DFT results

## ordered Cs0.5K0.5Fe2As2 (space group #65)
rSCAN results
remark: doubtful: it includes the strain energy of another functional's geometry
enthalpy of formation: -0.20 eV atom⁻¹

## Co2Ba3O5 (space group #71)
PBE+U results
enthalpy of formation: -2.24 eV atom⁻¹

## Au, 5 GPa
DFT-PBEsol results
near-Fermi-level density of states (DOS, window half-width ≈ 0.2 eV): 0.279 states/eV per atom
Fermi-surface average of vF: 13.48 10⁵ m/s
m.p.: 1355 K
lab value: Au (fcc, Fm-3m) at ambient pressure: melting point 1337 K

## Nb3Ag (space group P2/m)
DFT-r2SCAN results
enthalpy of formation: 0.16 eV atom⁻¹